{"compound": "ordered Ge0.0625Si0.9375", "space_group": "Cm", "method": "r2SCAN", "length of lattice vector a [Å]": 17.63, "length of lattice vector b [Å]": 3.860, "length of lattice vector c [Å]": 12.72}
{"compound": "Sn2GeSi3N8", "space_group": "Pm", "method": "PBE", "length of lattice vector a [Å]": 7.934, "length of lattice vector b [Å]": 3.121, "length of lattice vector c [Å]": 8.007, "D_calc [g cm⁻³]": 4.749, "nearest-neighbor distance averaged over all atoms [Å]": 1.824, "β angle of the conventional unit cell [deg]": 116.7}
{"compound": "InGaPAs", "space_group": "Pmm2", "system": "Cd substituting for In, 1 in 8", "method": "PBE", "length of lattice vector a [Å]": 4.087, "length of lattice vector b [Å]": 4.132, "length of lattice vector c [Å]": 5.907, "⟨dNN⟩ (dopant site, 4-fold coordination) [Å]": 2.593, "volume change per atom [%]": -0.265}
{"compound": "ordered Na0.5Li0.5NbO3", "space_group": "R3", "system": "point defect Ta(Nb) (site 1 of 2), 1-in-8 replacement", "method": "PBE", "length of lattice vector a [Å]": 5.392, "length of lattice vector c [Å]": 13.98, "⟨dNN⟩ (dopant site, 3-fold coordination) [Å]": 1.917, "volume change per atom [%]": -0.174}
{"compound": "Mg3PAs", "space_group": "Cmme", "method": "PBEsol", "length of lattice vector a [Å]": 8.465, "length of lattice vector b [Å]": 8.709, "length of lattice vector c [Å]": 6.071, "D_calc [g cm⁻³]": 2.654, "nearest-neighbor distance averaged over all atoms [Å]": 2.605, "average nearest-neighbor distance around As (CN = 6) [Å]": 2.665}
{"compound": "copper(II) oxide (CuO)", "space_group": "P4_2/mmc", "system": "point defect N(O), x_N = 12.5%", "method": "PBE", "length of lattice vector a [Å]": 2.946, "length of lattice vector c [Å]": 5.140, "⟨dNN⟩ (dopant site, 4-fold coordination) [Å]": 1.927, "volume change per atom [%]": -0.796}
{"compound": "ordered PdGe0.5Si0.5", "space_group": "P4mm", "system": "point defect Ga(Ge), 1-in-8 replacement", "method": "PBEsol", "length of lattice vector a [Å]": 3.396, "length of lattice vector c [Å]": 5.072, "⟨dNN⟩ (dopant site, 6-fold coordination) [Å]": 2.570, "volume change per atom [%]": -0.261}
{"compound": "TiSi", "system": "(010) film, about 9 Å thick", "method": "PBE", "length of lattice vector a [Å]": 5.009, "length of lattice vector b [Å]": 6.534, "nearest-neighbor distance averaged over all atoms [Å]": 2.461, "thickness between the outermost atoms [Å]": 7.505}
{"compound": "Ga2AlN2As", "space_group": "P3m1", "method": "PBEsol", "length of lattice vector a [Å]": 3.404, "length of lattice vector c [Å]": 8.684}
{"compound": "Sc3Y2N5", "space_group": "Immm", "method": "r2SCAN", "length of lattice vector a [Å]": 3.290, "length of lattice vector b [Å]": 4.695, "length of lattice vector c [Å]": 16.53}
{"compound": "C11b NbSi2", "space_group": "I4/mmm", "method": "PBEsol", "length of lattice vector a [Å]": 3.254, "length of lattice vector c [Å]": 8.196, "D_calc [g cm⁻³]": 5.704, "nearest-neighbor distance averaged over all atoms [Å]": 2.669, "minimum distance between any two atoms [Å]": 2.662, "measured": "NbSi2 (CrSi2 type, P6222): density 5.65 g/cm³ (from lattice parameters)"}
{"compound": "Ni3Hf", "space_group": "P6_3/mmc", "system": "point defect Zr(Hf), 1-in-6 replacement", "method": "PBE", "length of lattice vector a [Å]": 5.280, "length of lattice vector c [Å]": 4.298, "⟨dNN⟩ (dopant site, 12-fold coordination) [Å]": 2.671, "volume change per atom [%]": 0.331}
{"compound": "Al2Cu", "space_group": "P-3m1", "method": "r2SCAN", "length of lattice vector a [Å]": 2.824, "length of lattice vector c [Å]": 6.191}
{"compound": "Sc3Al2N5", "space_group": "C2/m", "method": "r2SCAN", "length of lattice vector a [Å]": 10.19, "length of lattice vector b [Å]": 3.080, "length of lattice vector c [Å]": 7.529}
{"compound": "Ba3N", "space_group": "P6_3/mcm", "system": "point defect Y(Ba), 1-in-18 replacement", "method": "PBE", "length of lattice vector a [Å]": 7.609, "length of lattice vector c [Å]": 6.966, "⟨dNN⟩ (dopant site, 2-fold coordination) [Å]": 2.193, "volume change per atom [%]": -2.980}
{"compound": "rock-salt silver(I) chloride", "system": "point defect S(Cl), 1-in-16 replacement", "method": "PBE", "length of lattice vector a [Å]": 5.626, "⟨dNN⟩ (dopant site, 6-fold coordination) [Å]": 2.553, "volume change per atom [%]": 0.847}
{"compound": "ScGaN2", "space_group": "P3m1", "method": "PBEsol", "length of lattice vector a [Å]": 3.358, "length of lattice vector c [Å]": 5.222, "D_calc [g cm⁻³]": 4.645, "nearest-neighbor distance averaged over all atoms [Å]": 1.984, "minimum distance between any two atoms [Å]": 1.946}
{"compound": "Zn5MnO6", "space_group": "P3m1", "method": "PBE", "length of lattice vector a [Å]": 3.299, "length of lattice vector c [Å]": 15.96}
{"compound": "AlGa2ScO6", "space_group": "R3", "method": "PBE", "length of lattice vector a [Å]": 5.076, "length of lattice vector c [Å]": 13.77}
{"compound": "chromium sesquisulfide (Cr2S3)", "space_group": "R-3", "method": "LDA", "length of lattice vector a [Å]": 5.673, "length of lattice vector c [Å]": 15.96, "measured": "a = 5.939, c = 16.65 Å (rhombohedral)"}
{"compound": "Sn3S4Se2", "space_group": "P-3m1", "method": "PBE+D3(BJ)", "length of lattice vector a [Å]": 3.725, "length of lattice vector c [Å]": 17.61}
{"compound": "AgNaLi2S2", "space_group": "P-4m2", "method": "PBE", "length of lattice vector a [Å]": 4.332, "length of lattice vector c [Å]": 6.059}
{"compound": "chalcopyrite copper gallium selenide", "system": "point defect Hg(Cu), 1-in-8 replacement", "method": "PBEsol", "length of lattice vector a [Å]": 5.640, "length of lattice vector c [Å]": 11.20, "⟨dNN⟩ (dopant site, 4-fold coordination) [Å]": 2.645, "volume change per atom [%]": 3.412}
{"compound": "Ag3Ni2", "space_group": "C2/m", "method": "PBEsol", "length of lattice vector a [Å]": 9.284, "length of lattice vector b [Å]": 2.748, "length of lattice vector c [Å]": 6.763, "D_calc [g cm⁻³]": 10.38, "nearest-neighbor distance averaged over all atoms [Å]": 2.531, "β angle of the conventional unit cell [deg]": 125.1}